r2SCAN run on TaNbO5 (Pm), +2.4% biaxial strain in the (001) plane, other dimensions held (remark: doubtful) finished: hole conductivity effective mass (directional harmonic mean) = 2.213 m0, strain energy = 26.10 meV per atom
PBEsol run on CdHg2Zn2S5 (R3m), at 8 GPa finished: hole conductivity effective mass (directional harmonic mean) = 0.211 m0
HLE17 run on SrPb₂SnTe₃S (Pm, No. 6), uniaxial [100] strain of -1% finished: hole conductivity effective mass (directional harmonic mean) = 0.214 m0
PBEsol+D3 run on C₁₆F₈I₂ (P2₁/c, No. 14), at a pressure of 6 GPa (remark: doubtful) finished: hole conductivity effective mass (directional harmonic mean) = 1.769 m0
HSE06 run on Ba2BiTaO6 (R-3), +2.4% shear strain between [1-100] and [0001] (remark: doubtful) finished: hole conductivity effective mass (directional harmonic mean) = 0.393 m0
LDA run on Li₄NI (P4/nmm, No. 129) (remark: doubtful: the gap is so narrow that the bands may be inverted) finished: hole conductivity effective mass (directional harmonic mean) = 0.898 m0
r2SCAN+D3(BJ) run on C₁₀H₁₀Cl₂CdN₆O₂ (P1̄, No. 2) (remark: doubtful) finished: hole conductivity effective mass (directional harmonic mean) = 2.335 m0
PBEsol run on Zn₅CdB₂P₂O₁₄ (P1, No. 1) finished: hole conductivity effective mass (directional harmonic mean) = 1.903 m0
PBEsol run on BiGaTeO₆ (P312, No. 149) finished: hole conductivity effective mass (directional harmonic mean) = 0.618 m0, VRH shear modulus G = 64.56 GPa, E_Hill = 168.6 GPa, elastic modulus C11 = 263.7 GPa, elastic modulus C12 = 125.5 GPa
r2SCAN run on Pb₅S₂SeTe₂ (I4mm, No. 107), biaxial ε∥ = +0.8%, (110) plane finished: hole conductivity effective mass (directional harmonic mean) = 0.316 m0, strain energy = 1.100 meV per atom, mean in-plane stress σ∥ (positive = tensile) = 0.737 GPa
SCAN run on NaLaZr₂O₆ (sodium lanthanum zirconium oxide) (P4/mmm, No. 123) (remark: doubtful) finished: hole conductivity effective mass (directional harmonic mean) = 1.687 m0
mBJ run on Ag₂HfWO₆ (silver hafnium tungsten oxide) (Fm3̄m, No. 225) (remark: doubtful) finished: hole conductivity effective mass (directional harmonic mean) = 1.797 m0
r2SCAN run on Cu₄AlGa₃O₈ (copper aluminum gallium oxide) (P1, No. 1) (remark: doubtful) finished: hole conductivity effective mass (directional harmonic mean) = 5.115 m0
r2SCAN+D3(BJ) run on La₃InTe₆ (lanthanum indium telluride) (R3m, No. 160) finished: hole conductivity effective mass (directional harmonic mean) = 1.030 m0
MN15-L run on β-acetonitrile (C₂H₃N), at a pressure of 2 GPa (remark: doubtful) finished: hole conductivity effective mass (directional harmonic mean) = 1.563 m0
r2SCAN run on Cu2InAlS2Se2 (P1), at 4.5 GPa finished: hole conductivity effective mass (directional harmonic mean) = 0.488 m0
r2SCAN run on CuGaSiTe₄ (I4̄, No. 82) finished: hole conductivity effective mass (directional harmonic mean) = 0.284 m0, VRH shear modulus G = 22.00 GPa, E_Hill = 55.01 GPa, elastic modulus C11 = 56.74 GPa, elastic modulus C12 = 19.62 GPa
r2SCAN run on SnSc₂Se₂Te₂ (Imm2, No. 44) finished: hole conductivity effective mass (directional harmonic mean) = 0.206 m0
r2SCAN run on Hf₂CN₄ (P3̄m1, No. 164), biaxial ε∥ = +1%, (0001) plane finished: hole conductivity effective mass (directional harmonic mean) = 1.196 m0, strain energy = 2.416 meV per atom, mean in-plane stress σ∥ (positive = tensile) = 3.100 GPa
r2SCAN run on post-aragonite CaCO3 (Pmmn), at 6 GPa finished: hole conductivity effective mass (directional harmonic mean) = 1.363 m0
r2SCAN run on NaHgSe (sodium mercury selenide) (C2/m, No. 12), uniaxial [001] strain of +2% finished: hole conductivity effective mass (directional harmonic mean) = 0.540 m0
r2SCAN+D3(BJ) run on C₁₂H₆S₆ (C2/c, No. 15), constrained to the C₁₂H₆Se₆ lattice (remark: doubtful) finished: hole conductivity effective mass (directional harmonic mean) = 4.419 m0
LDA run on CaBr₂ (calcium bromide) (R3̄m, No. 166) finished: hole conductivity effective mass (directional harmonic mean) = 0.896 m0
revTPSS run on In2CdS4 (Fd-3m) finished: hole conductivity effective mass (directional harmonic mean) = 0.941 m0; vs experimental value: hole mass = 0.3 m_e
rev-vdW-DF2 run on CaMgPF (P4/nmm, No. 129) (remark: doubtful) finished: hole conductivity effective mass (directional harmonic mean) = 0.684 m0
PBEsol run on Ag2SiS3 (P21/c), +3% biaxial strain in the (001) plane, other dimensions held finished: hole conductivity effective mass (directional harmonic mean) = 1.232 m0, strain energy = 7.450 meV per atom, mean in-plane stress σ∥ (positive = tensile) = 1.113 GPa
LAK run on dry ice (CO₂), at a pressure of 1.5 GPa (remark: doubtful) finished: hole conductivity effective mass (directional harmonic mean) = 4.083 m0
SCAN run on Al₄PBiSb₂ (I4̄2m, No. 121) finished: hole conductivity effective mass (directional harmonic mean) = 0.177 m0
r2SCAN+rVV10 run on C₆H₁₂N₂PdS₄ (P1̄, No. 2) finished: hole conductivity effective mass (directional harmonic mean) = 2.404 m0
r2SCAN run on BaNiO₃ (barium nickel oxide) (P6₃mc, No. 186), biaxial ε∥ = +1%, (101̄0) plane finished: hole conductivity effective mass (directional harmonic mean) = 2.097 m0
PBEsol run on Au2GaAsSe4 (I-4) (remark: doubtful: the gap is so narrow that the bands may be inverted) finished: hole conductivity effective mass (directional harmonic mean) = 0.475 m0
r2SCAN+rVV10 run on ordered In₀.₅Al₀.₅Cl₃ (C2, No. 5) finished: hole conductivity effective mass (directional harmonic mean) = 2.065 m0, median photon energy of the optical transitions = 10.03 eV